Computed values

| Crystal | System | Functional | Remark | Result |
|---|---|---|---|---|
| bare Cu2O(111) | Cl atom (in C3H7Cl2Si; bonded to Si, and to Cu of the surface) of reacted Si(nPr)Cl3 (split into C3H7Cl2Si (on Cu and O) and Cl (on Cu)), coverage 0.81 per nm² | PBEsol ΔSCF on r2SCAN+rVV10 geometries | not checked against measurements; another termination may be more stable; the surface is metastable, as it has a lower form; includes a rearrangement of the slab; other products may be lower | core-level Cl 2p3/2 binding-energy shift (relative to Cl bonded to Si in gaseous Si(nPr)Cl3) -0.58 eV |
| clean surface of Al2O3 in the amorphous phase | Cl atom (bonded to B) of intact adsorbed BCl3, surface coverage 0.90 nm⁻² | HSE06 ΔSCF on r2SCAN+rVV10 geometries | not checked against measurements; one small patch, and a learned potential made the glass; at best metastable, as a reacted form is lower; a bond of the surface opens | core-level Cl 2p3/2 binding-energy shift (relative to Cl bonded to B in gaseous BCl3) -1.71 eV |
| Si(100)-(2×1), with one H on each dimer atom | Cl atom (bonded to Ta; Cl-Ta 2.25 Å) of intact adsorbed TaCl5, coverage 0.85 per nm² | HSE06 ΔSCF on r2SCAN+rVV10 geometries | not checked against measurements | core-level Cl 2p3/2 binding-energy shift (relative to Cl bonded to Ta in gaseous TaCl5, a mean over 5 such atoms) -1.38 eV |
| Si0.5Ge0.5(100) with Si–OH and Ge–H on every dimer, alternating sides along the dimer row | Cl atom (in Cl3Si; bonded to Si; one of 3 alike) of reacted SiHCl3 (split into Cl3HOSi (with OH from the slab, with no bond to the surface) and H (on Si)), surface coverage 0.82 nm⁻² | PBEsol ΔSCF on r2SCAN+rVV10 geometries | not checked against measurements; one random arrangement of the alloy; other products may be lower | core-level Cl 2p3/2 binding-energy shift (relative to Cl bonded to Si in gaseous SiHCl3) -1.72 eV |